yttrium-doped wurtzite AlN (16.7% of cation sites), film orientation (0001), biaxial strain 0%, one Al40Y8N48 SQS, switching path: uniform, via layered hexagonal by PBEsol (remark: not checked against measurements) => energy barrier for polarization reversal 355.3 meV per formula unit, energy of the switched state relative to the initial state, with the dopant sites unchanged 4.5 meV per formula unit
Si(110)–SiO2 interface, Si atom (bonded to 1 O at 1.88 Å and 3 Si at 2.34 to 2.37 Å; 2.5 Å from the defect's centre; 0.8 Å into the Si from the interface) at interstitial H (charge +1; 1.3 Å into the amorphous SiO2 from the interface) in a stack by PBEsol ΔSCF on HSE06 geometries (remark: atoms' shifts narrowly missed their lab check; one small model of the interface; the frozen core made Si's shifts 12% too large in test molecules) => Si 2p BE shift (zero at the mean line inside defect-free Si) 1.34 eV, initial-state contribution to the Si 2p core-level shift relative to the mean line position inside the defect-free Si 1.29 eV, total minus initial-state Si 2p binding energy shift, both relative to the interior average of the defect-free Si 0.05 eV
bare Mo(110), reaction Ru(tmm)(CO)3 → Ru(tmm)(CO)2* + CO* (Ru(tmm)(CO)3 = tricarbonyl(trimethylenemethane)ruthenium) at a full inhibitor layer of acetic acid (bound by AcOH → C2H3O* + O* + ½ H2; 3.9 per nm²), 1.54 nm² cell by rev-vdW-DF2//r2SCAN+rVV10 (remark: not checked against measurements; from a constrained structure, not a true saddle) => ETS − E(separated reactants) 0.80 eV, activation barrier from the adsorbed state 1.19 eV, ΔE‡ shift of the TS level by the inhibitor (inhibited − uninhibited, best site on each) 5.55 eV
reaction TiI4* + Si* → TiI3* + SiI* on Si-terminated TiSi(210) (axes b < c < a) by harmonic transition-state theory on optB88-vdW//rev-vdW-DF2 (remark: the same calculation in rev-vdW-DF2 missed its lab check on barriers) => log10 of the site-normalized forward rate constant in s⁻¹ at unit coverages, 200 °C 9.9, log10 of the site-normalized forward rate constant in s⁻¹ at unit coverages, 300 °C 10.3, log10 of the site-normalized forward rate constant in s⁻¹ at unit coverages, 400 °C 10.6, log10 of the reverse reaction rate per site in s⁻¹ at unit coverages and 300 °C 10.2
O interstitial in amorphous InGaZnO4 (cooling rate 270 K/ps), at a site where it rests at charge 0 as a peroxide ion, with O bonded to In at 2.16 Å, In at 2.19 Å, Zn at 2.37 Å, and O bonded to Zn at 1.96 Å, Zn at 2.06 Å by HISS (remark: a learned potential made the glass; not checked against measurements, and a related check on crystals missed; one site in one model) => (2−/0) defect level below the bottom of the conduction band 1.21 eV, (2−/0) defect level above the top of the valence band 2.21 eV
gas-phase reaction Co(Me-amd)2 → Co(Me-amd) + Me-amd, Me-amd: N,N'-dimethylacetamidinato by r2SCAN-D4//PBE0-D3(BJ) (remark: not checked against measurements; a ground state's spin is unsure) => BDE at 298 K 382.7 kJ mol⁻¹
isolated system of one neutral cadmium atom and one neutral rhenium atom, Re → Cd (at rest), vs. E_lab, classical scattering on the repulsive part of V(r), lowest state found by scalar-relativistic r2SCAN (remark: not checked against measurements) => nuclear stopping cross section at 266 eV 675 eV Å², nuclear stopping cross section at 797 eV 1300 eV Å², nuclear stopping cross section at 2656 eV 2540 eV Å², nuclear stopping cross section at 7969 eV 4320 eV Å²
amorphous In-Ga-Zn oxide (In:Ga:Zn = 3:2:1), O atom (bonded to 2 In, 1 Ga and 1 Zn at 2.00 to 2.35 Å), defect-free, quenched sample 2 by r2SCAN with semicore states (remark: such values missed their lab check; a learned potential made the glass) => electric quadrupole coupling constant C_Q of the O-17 nucleus 3.99 MHz
elementary step SiClI2* + * → SiClI* + I* on NbSi2(10-12) with Si termination by r2SCAN+rVV10//rev-vdW-DF2 (remark: the same calculation in rev-vdW-DF2 missed its lab check) => reaction barrier measured from the adsorbed reactant 0.07 eV
CH3N on the mixed aluminum/nickel-terminated NiAl (110) surface by rev-vdW-DF2 (remark: this method missed its lab check) => formation energy referenced to gas-phase CH4, NH3 and H2 0.54 eV
aqueous half-reaction [VO(OH)2(H2O)2] + H2O + H⁺ + e⁻ ⇌ [V(OH)3(H2O)3] by PBE0-D3(BJ)/SMD//B3LYP-D4 with 12 explicit outer waters (remark: the method's mean absolute error on like measurements is 0.19 V) => E⁰ vs. standard hydrogen electrode 0.32 V
the reaction CH2C* → CH2* + C* on Cu(111) by non-spin-polarized r2SCAN+rVV10//rev-vdW-DF2 in VASP (remark: the same calculation in rev-vdW-DF2 missed its lab check; these minima needn't be the lowest) => forward energy barrier measured from the nearest reactant-side minimum along the reaction path 2.504 eV, reverse activation energy relative to the adjacent product-side local minimum 0.307 eV
bare ruthenium(0001), reaction Hf(NMe2)4 → Hf(NMe2)3* + NMe2* (Hf(NMe2)4 = tetrakis(dimethylamido)hafnium) at a full inhibitor layer of trimethoxy(propyl)silane (bound by Si(nPr)(OMe)3 → SiC6H15O3* + ½ H2; 1.9 per nm²), 1.57 nm² supercell, gas pressure 10 Pa by transition-state theory on r2SCAN+rVV10 (remark: not checked against measurements; from a constrained structure, not a true saddle; the final products' energy is unknown; with estimated vibrations) => lg(r_net / s⁻¹) per site, competing pathways excluded, T = 150 °C -28.3, lg(r_net / s⁻¹) per site, competing pathways excluded, T = 250 °C -24.2, lg(r_net / s⁻¹) per site, competing pathways excluded, T = 350 °C -21.4
surface step Al(CH3)2* + RuCl4* → Al(CH3)2Cl* + RuCl3* on the aluminum-terminated (100) face of RuAl by harmonic transition-state theory on rev-vdW-DF2 (remark: this method missed its lab check on barriers) => log10 of the site-normalized forward rate constant in s⁻¹ at unit coverages, 200 °C 11.0, log10 of the site-normalized forward rate constant in s⁻¹ at unit coverages, 300 °C 11.3, log10 of the site-normalized forward rate constant in s⁻¹ at unit coverages, 400 °C 11.5
gas-phase elimination of atomic iodine from CHI⁺ yielding CH⁺ by ωB97M-V//ωB97X-D3(BJ) (remark: not checked against measurements) => dissociation energy D_0 4.64 eV
m-HfO2 (010) slab in vacuum (P21/c, 6 cation layers), double-sided H2O adsorption, 2 per side per 26 Å² cell by one-shot HSE06 on r2SCAN+rVV10 orbitals and geometries (remark: not checked against measurements; sensitive to the arrangement of H; the k-mesh can miss a band edge) => electron affinity measured from the bulk EC to the mean of the two surface vacuum levels 0.94 eV
gaseous P(tBu)Cl2, name: (tert-butyl)dichlorophosphine by ωB97M-V//ωB97X-D3(BJ) (remark: not checked against measurements) => adiabatic ionization potential 8.69 eV, EA (adiabatic) 0.72 eV, anion vertical detachment energy 2.67 eV
H-covered GaN(0001)-2×2 with N adatoms, reaction H(g) + H* → H2(g) (abstraction by a radical) at a surface N adatom, 1.05 nm² cell by transition-state theory on rev-vdW-DF2//r2SCAN+rVV10 (remark: r2SCAN+rVV10 missed its lab check on barriers) => log rate (base 10, s⁻¹ per free site) with the gas at 1 Torr as the initial state, at 700 °C 5.3, log rate (base 10, s⁻¹ per free site) with the gas at 1 Torr as the initial state, at 900 °C 5.4, log rate (base 10, s⁻¹ per free site) with the gas at 1 Torr as the initial state, at 1100 °C 5.4
gaseous Ru(CNMe)⁺, quartet, cation of: (methyl isocyanide)ruthenium by B2GP-PLYP-D3(BJ)//ωB97X-D3(BJ) (remark: the doublet is spin-contaminated, so the true gap may differ much) => ΔE_elec (doublet − quartet) 0.54 eV
gas-phase dissociation Mo(CO)4(SMe2) → Mo(CO)4 + Me2S by B2GP-PLYP-D3(BJ)//ωB97X-D3(BJ) (remark: not checked against measurements) => bond dissociation energy (BDE) at 0 K 1.62 eV
periclase (magnesia), substitutional C impurity at the O site (C_O), charge +2, spin 1, about C2v symmetry, nucleus: Mg with 6 O at 2.02 to 2.38 Å, 3.18 Å from the atom with the most spin, mean of 2 alike by HSE06 (remark: this charge is never the stable one; the isotropic part lacks core polarization) => ²⁵Mg A-tensor eigenvalue closest to zero -0.56 MHz, ²⁵Mg principal hyperfine coupling constant of intermediate magnitude -0.60 MHz, ²⁵Mg principal hyperfine coupling constant of largest magnitude -1.19 MHz
a-GaZnO (Ga:Zn = 5:1), H atom (neighbours Ga at 1.59 Å (which has 3 O), Ga at 1.90 Å (5 O); nearest O at 2.58 and 2.66 Å) at an O vacancy holding one H (charge 0; as H on metal; the missing O was bonded to 3 Ga; nearest metals Ga at 1.8 Å, Ga at 2.0 Å, Ga at 2.1 Å, Ga at 3.2 Å and Ga at 3.4 Å) by HSE06 on r2SCAN geometries (remark: not checked against measurements; a learned potential made the glass; it may ionize in a larger cell; this form is never the stable one in HSE06) => ¹H isotropic hyperfine coupling constant 34.2 MHz, smallest-magnitude principal value of the ¹H hyperfine tensor 24.1 MHz, principal value of A(¹H) with the second-largest magnitude 26.3 MHz, principal hyperfine parameter Aii of ¹H (largest in magnitude) 52.3 MHz
P4mm PbTiO3(001) ferroelectric capacitor with RuO2-terminated SrRuO3(001) top and bottom electrodes in short circuit, 17-cation-layer film, PbO termination, biaxial epitaxial strain of -2%, SrRuO3 (cubic perovskite) strained to the film lattice, abrupt monodomain model, polarization pointing from the first layer to the last by r2SCAN+rVV10 (remark: not checked against measurements) => cation ⟨q_Bader⟩ in cation layer 7 1.43 e, cation ⟨q_Bader⟩ in cation layer 8 2.28 e, cation ⟨q_Bader⟩ in cation layer 9 1.43 e, cation ⟨q_Bader⟩ in cation layer 10 2.28 e, cation ⟨q_Bader⟩ in cation layer 11 1.43 e, cation ⟨q_Bader⟩ in cation layer 12 2.28 e
CH3CCHC* dissociation to CH2CCHC* + H* on the IrAl(110) surface exposing both Al and Ir by optB88-vdW//rev-vdW-DF2 (remark: the same calculation in rev-vdW-DF2 missed its lab check) => reaction barrier measured from the adsorbed reactant 0.73 eV